Crystal	System	Functional	Remark	Result
adsorbed BH3 on Rh(111) with preadsorbed F at 11.9 atoms/nm²	in-plane cell area 1.01 nm²	rev-vdW-DF2	-	net Bader charge on the adsorbate 0.24 e; work function change on adsorption -0.38 eV; highest harmonic wavenumber of the adsorbate 2534 cm-1
C2 adsorbed on Al/Co-terminated CoAl(110) precovered with 6.6 AlCl per nm²	0.91 nm² cell	rev-vdW-DF2	-	net Bader charge on the adsorbate -1.74 e; work function change on adsorption 0.03 eV; highest harmonic wavenumber of the adsorbate 1551 cm-1
ZrCl4 on an initially clean (100) surface of TaC	not dissociated, surface concentration 0.78E14 cm-2	r2SCAN+rVV10	-	net Bader charge on the adsorbate -0.70 e; work function change on adsorption 0.36 eV
Pt(PF3)2 adsorbed on the Pt (111) facet	-	rev-vdW-DF2	some starts fell apart, so it may be short-lived	net Bader charge on the adsorbate 0.21 e; work function change on adsorption (one adsorbate per 1.29 nm²) -0.37 eV; highest harmonic wavenumber of the adsorbate 870 cm-1